When Co$_2$RhTa (space group P4/mmm) is calculated with PBEsol, the E$_{form}$ is -0.37 eV per atom.